r2SCAN+rVV10 gives epitaxial SrZrO3 on a Ge(100) substrate, with 4 added O atoms (remark: it rests on a soft mode; an idealized interface; not checked against measurements) an ion-relaxed inverse interfacial capacitance Ci⁻¹ of 8.6 m²/F and an added EOT (electronic + ionic response) of 3.0 Å.